SiCl3N(C(CH3)(NCH(CH3)2))(CH(CH3)2)* → iPr-amd* + SiCl3* on the Ni/Si-terminated NiSi(111) surface, iPr-amd: N,N'-diisopropylacetamidinate / RPBE//rev-vdW-DF2 (remark: not checked against measurements; a lower, chelated state may have been missed) / reaction energy for separately adsorbed reactants and products -1.68 eV
monocation [V(OH)2(H2O)4]⁺ in water solution, triplet state, octahedral geometry / B3LYP-D4/C-PCM with 12 explicit outer waters / mean V–OH bond distance 1.897 Å / V–water bond distance (avg.) 2.126 Å / mean number of hydrogen bonds accepted from the solute by outer-shell water molecules 8.7 / average number of hydrogen bonds accepted from outer-sphere water molecules 4.3
layer of O adatoms on the (111) surface of Cu, simulation cell of 0.9 nm² in the surface plane / r²SCAN+rVV10//rev-vdW-DF2 (remark: the surface itself rearranges; may be too high, as it was run without spin) / mean reaction energy per adsorbate for forming the adlayer from O2(g), at 5.5 nm⁻² -1.88 eV / mean reaction energy per adsorbate for forming the adlayer from O2(g), at 6.7 nm⁻² -1.77 eV
the gas-phase dissociation CuH2⁺ (rearranged) → CuH + H⁺ / ωB97M-V//ωB97X-D3(BJ) (remark: not checked against measurements; the double hybrid and the other functionals disagree) / D(0 K) 8.11 eV
amorphous multicomponent oxide with In, Ga and Zn cations in a mole ratio of 2:2:1, In atom (bonded to 5 O; 3.47 Å from the defect) at interstitial H (charge -1; as a hydroxyl; nearest metals Ga at 2.4 Å, In at 2.4 Å, Zn at 2.5 Å, Zn at 2.7 Å and In at 3.1 Å) / LAK on r²SCAN geometries (remark: such values missed their lab check, which had only other elements; a learned potential made the glass; metals trap two of the electrons, and in HSE06 such forms are almost never as stable as charge +1; includes a lasting rearrangement of the glass) / ¹¹⁵In NMR quadrupolar coupling parameter C_Q -249 MHz
Ir(111) with 3.9×10¹⁴ cm⁻² F adsorbed on the terrace, etch step *IrF + *F → IrF2(g) (the Ir is an adatom, and takes F from the terrace), lateral cell area of 1.02 nm² / r²SCAN+rVV10 (remark: not checked against measurements) / ΔE_reaction (product adsorbed, most stable form found) 0.52 eV
acetic acid adsorbed on hydroxylated β-Ga2O3(010), with 5.8 terminal OH and 5.8 bridging OH per nm², coverage 0.73 × 10¹⁴ cm⁻², molecular state / r²SCAN+rVV10 / adsorption-induced deformation energy of the surface 0.53 eV / E(adsorbate in adsorbed geometry) − E(relaxed free adsorbate) 0.50 eV / interaction energy (E_int) of the distorted fragments, adsorbate and surface -2.50 eV / dispersion component of the adsorption energy from the nonlocal correlation functional -0.30 eV
(2×1) Si(100) with one hydrogen atom chemisorbed on each atom of the surface dimers, etch step (*Si)2(*SiH)SnF + HF(g) → (*Si)2SnF2 + *SiH2 (HF breaking the Sn-Si dimer bond; Sn in place of the reacting Si atom), periodic slab with a lateral area of 1.18 nm² / r²SCAN+rVV10 / transition-state shift in the cell's outward dipole moment, referenced to the surface before the step 0.04 e Å / Hirshfeld charge of the reacting Sn in the TS 0.40 e / Hirshfeld charge of the reacting Si in the TS 0.01 e / Hirshfeld charge of the reacting F in the TS -0.15 e / Hirshfeld charge of the reacting H in the TS 0.06 e / change Δp in the outward component of the cell's electric dipole moment from the starting surface to the final state with products adsorbed -0.08 e Å
Cl on O's site in amorphous In-Ga-Zn oxide (In:Ga:Zn = 2:1:2), mean over sites, Fermi level at the conduction band minimum, against ½Cl2 and ½O2 / HSE06 (relaxed in HSE06) (remark: a learned potential made the glass; not checked against measurements; some of its traps are shallow in r2SCAN, and may ionise in a larger cell) / formation energy at charge -1 3.54 eV
interstitial O in amorphous InGaZnO4 of low density (5.24 g/cm³), at a site where it rests at charge 0 as a peroxide ion, with O bonded to In at 2.18 Å, In at 2.21 Å, and O bonded to Ga at 1.96 Å, In at 2.22 Å / HSE06 (relaxed in HSE06) (remark: a learned potential made the glass; not checked against measurements, and a related check on crystals missed; one site in one model) / E(-2/0) - E_VBM 1.25 eV
wet-etch reaction in which HF in water breaks the Si-Si bond of silicon modeled as a Si(SiH3)2(OH)-SiH3 cluster, 4 additional explicit H₂O, etchant at 1 mol L⁻¹, associative reaction path / ωB97M-V/SMD//B3LYP-D4 (remark: this method missed its lab check) / free energy of the pre-reaction complex with respect to the isolated reactants at 25 °C 24.4 kJ mol⁻¹ / activation free energy from the separated reactants to the first transition state (Si–F bond formation) at 25 °C 68.8 kJ mol⁻¹ / free energy of intermediate 1 (adduct) at 25 °C with respect to the separated reactants 58.4 kJ mol⁻¹ / free energy of the Si–Si cleavage transition state TS2 at 25 °C relative to the reactants at infinite separation 90.2 kJ mol⁻¹ / Gibbs energy of the 2nd intermediate with respect to the infinitely separated reactants at 25 °C (bond ruptured, new group attached to the centre) 80.8 kJ mol⁻¹ / Gibbs free energy of TS3 (H transfer) relative to the separated reactants at 25 °C 83.1 kJ mol⁻¹
tetragonal Hf2Si (dihafnium silicide) in #140, randomly distributed Si vacancies, 19% of Si sites, equivalent to 6.2 per 100 total lattice sites, no thermal vibrations, isotropic average / LDA + Kubo-Greenwood on PBEsol geometries (remark: not checked against measurements) / ρ_res 98.9 micro-ohm cm / specific residual resistivity of the defects ρ_0/c 16 μΩ cm per % of sites